Calculated properties

crystal	space group	method	electron effective mass [m_0]
YCuSnSe3	P21/m	r2SCAN+rVV10	0.58